compound  space group  theory  density of states at the Fermi level [per eV per atom]
Pt$_3$MgCa$_2$Ge$_4$  P-4m2, #115  r2SCAN meta-GGA  0.45